C2/m β-Ga2O3 with 4.17% Bi-for-Ga substitution (1.6×10²¹ dopants per cm³), dopants: neutral and periodic, site neighbors: 6 O, lattice: undoped r2SCAN, site symmetry: m, SOC: off; HSE06 on r²SCAN geometries (remark: not checked against measurements); computed Bi s gap-level centroid, E − E_VBM: 1.66 eV; computed lower bound of the Bi s defect band in the gap, referenced to the VB edge: 1.60 eV; computed energy of the top of the Bi s gap level above E_v: 1.72 eV; percentage occupation of the Bi s level in the gap: 100 %; bismuth share of the bismuth s level in the band gap: 30 %